Computed values

Formula  Symmetry  System  Method  Remark  Result
Mo2C  Pbcn  Cl trapped at a vacancy of Mo, Cl next to 3 Mo and 4 C, host C displaced off the lattice sites  DFT (r2SCAN)  -  lowest of the three local vibrational mode energies of Cl (host atoms fixed) 39 meV; second-lowest of the three local vibrational mode energies of Cl (host atoms fixed) 41 meV; highest of the three localised-mode energies of chlorine (frozen host) 43 meV
titanium disilicide  Cmcm  V_Si–Cl complex, lowest-energy Si site, Cl coordinated by 4 Ti and 8 Si  DFT (r2SCAN)  -  lowest of the three local vibrational mode energies of Cl (host atoms fixed) 19 meV; second-lowest of the three local vibrational mode energies of Cl (host atoms fixed) 24 meV; highest of the three localised-mode energies of chlorine (frozen host) 26 meV
HfC  Fm-3m  Cl trapped at a vacancy of Hf, Cl next to 5 Hf and 5 C, host C displaced off the lattice sites  DFT (r2SCAN)  -  lowest of the three local vibrational mode energies of Cl (host atoms fixed) 25 meV; second-lowest of the three local vibrational mode energies of Cl (host atoms fixed) 43 meV; highest of the three localised-mode energies of chlorine (frozen host) 45 meV
tantalum diboride  P6/mmm  interstitial Cl atom, most favorable position, Cl 1-fold coordinated by B  DFT (r2SCAN)  the real crystal is probably full of vacancies, unlike this ideal one  lowest of the three local vibrational mode energies of Cl (host atoms fixed) 56 meV; second-lowest of the three local vibrational mode energies of Cl (host atoms fixed) 56 meV; highest of the three localised-mode energies of chlorine (frozen host) 63 meV
diniobium nitride  P-31m  diffusion of interstitial Cl, kick-out configuration with Cl in place of N at the energy minimum, taken at the highest saddle for 3D migration, with 5 Nb and 3 N around Cl  DFT (r2SCAN)  -  energy ħω of the lower of the two Cl modes transverse to the diffusion path (frozen lattice) 54 meV; energy ħω of the higher of the two Cl modes transverse to the diffusion path (frozen lattice) 60 meV